monoclinic LiAsSe2(010) slab [Cc], thickness t = 13.5 Å
functional: PW91
ionization energy: 5.16 eV

orthorhombic silver copper sulfide (AgCuS) [Cmcm], (010) surface plane, thickness t = 6.7 Å
functional: DFT (r2SCAN)
ionization energy: 5.05 eV